Calculated properties

Q: What does r2SCAN with semicore states give for an O atom (bonded to 2 Ga and 1 Zn at 1.83 to 2.02 Å) in amorphous InGaZnO4 (cooled at 270 K/ps) (defect-free, quenched sample 7) (remark: such values missed their lab check; a learned potential made the glass)?
A: The NQCC C_Q for ¹⁷O is 4.66 MHz.